Calculations on the reaction CuI* + Al* → AlI* + Cu* on Al-terminated θ-CuAl2(001) with harmonic transition-state theory on rev-vdW-DF2 (remark: this method missed its lab check on barriers; the saddle is only one stage's, and another may be higher; a lower minimum lies just before the saddle; DFT didn't follow the whole path) yield a log10 of the forward rate constant in s⁻¹ (200 °C, per site at unit coverages) of 8.2, a log10 of the forward rate constant in s⁻¹ (300 °C, per site at unit coverages) of 9.1 and a log10 of the forward rate constant in s⁻¹ (400 °C, per site at unit coverages) of 9.7.
Calculations on the elementary step CH₃CH₂C(O)CHCHCHCH* + * → CH₃CHC(O)CHCHCHCH* + H* on Rh(111) with harmonic transition-state theory on r2SCAN+rVV10//rev-vdW-DF2 (remark: the same calculation in rev-vdW-DF2 missed its lab check on barriers; the slab's lower magnetic state isn't used) yield a log10 of the forward rate constant in s⁻¹ (200 °C) of 11.3, a log10 of the forward rate constant in s⁻¹ (300 °C) of 11.5, a log10 of the forward rate constant in s⁻¹ (400 °C) of 11.7 and a log10 of the backward rate constant in s⁻¹ (300 °C, per site at unit coverages) of 5.7.
With harmonic transition-state theory on RPBE//rev-vdW-DF2, we obtain for the reaction CH3OH* + O* → CH3O* + OH* on Ru(0001) a log10 of the forward rate constant in s⁻¹ (200 °C, per site at unit coverages) of 8.1, a log10 of the forward rate constant in s⁻¹ (300 °C, per site at unit coverages) of 8.8, a log10 of the forward rate constant in s⁻¹ (400 °C, per site at unit coverages) of 9.4 and a log10 of the backward rate constant in s⁻¹ (300 °C, per site at unit coverages) of 10.8.
Calculations on C–C bond cleavage in star-shaped C4* to give CCC* + C* on the Al-terminated Al₃Ta(110) surface (star-C4: three bare carbon atoms around a fourth) with harmonic transition-state theory on RPBE//rev-vdW-DF2 yield a log10 of the forward rate constant in s⁻¹ (200 °C) of 1.6, a log10 of the forward rate constant in s⁻¹ (300 °C) of 3.7, a log10 of the forward rate constant in s⁻¹ (400 °C) of 5.1 and a log10 of the backward rate constant in s⁻¹ (300 °C, per site at unit coverages) of -0.7.
Calculations on C₂H₂* → 2 CH* on the Si-terminated (112) surface of tetragonal WSi₂ with harmonic transition-state theory on rev-vdW-DF2 (remark: this method missed its lab check on barriers; the surface itself rearranges) yield a log10 of the forward rate constant in s⁻¹ (200 °C) of 3.4, a log10 of the forward rate constant in s⁻¹ (300 °C) of 5.1, a log10 of the forward rate constant in s⁻¹ (400 °C) of 6.3, a log10 of the backward rate constant in s⁻¹ (300 °C, per site at unit coverages) of -1.4 and a log10 of the reaction probability per collision from the gas (300 °C) of 0.0.
With harmonic transition-state theory on RPBE//rev-vdW-DF2, we obtain for the reaction Co(iPr-amd)* + O* → Co(CH3CH(CH2)NC(CH3)NCH(CH3)CH3)* + OH* on Co(0001) (iPr-amd: N,N'-diisopropylacetamidinate) a log10 of the forward rate constant in s⁻¹ (200 °C, per site at unit coverages) of -6.2, a log10 of the forward rate constant in s⁻¹ (300 °C, per site at unit coverages) of -3.0, a log10 of the forward rate constant in s⁻¹ (400 °C, per site at unit coverages) of -0.7 and a log10 of the backward rate constant in s⁻¹ (300 °C, per site at unit coverages) of 0.5.
With harmonic transition-state theory on r2SCAN+rVV10//rev-vdW-DF2, we obtain for the elementary step *MoCl → *Mo + *Cl on the Si-terminated (110) surface of Mo₅Si₃ (remark: the same calculation in rev-vdW-DF2 missed its lab check on barriers) a log10 of the forward rate constant in s⁻¹ (200 °C) of -3.7, a log10 of the forward rate constant in s⁻¹ (300 °C) of -1.0, a log10 of the forward rate constant in s⁻¹ (400 °C) of 1.0 and a log10 of the backward rate constant in s⁻¹ (300 °C, per site at unit coverages) of 5.1.
Calculations on the reaction Si2H6* → SiH3SiH2* + H* on Si-terminated CoSi2(111) precovered with 6.3 CH2CHCH2 per nm² (1.12 nm² cell) with harmonic transition-state theory on rev-vdW-DF2 (remark: this method missed its lab check on clean surfaces' barriers; the surface itself rearranges; the search may have missed a lower arrangement of the layer; the barrier may be too low, as DFT didn't follow the whole path; a lower path may have been missed) yield a log10 of the forward rate constant in s⁻¹ (200 °C) of -10.7, a log10 of the forward rate constant in s⁻¹ (300 °C) of -6.9, a log10 of the forward rate constant in s⁻¹ (400 °C) of -4.3 and a log10 of the reaction probability per collision from the gas (300 °C, if the layer doesn't block it) of -18.8.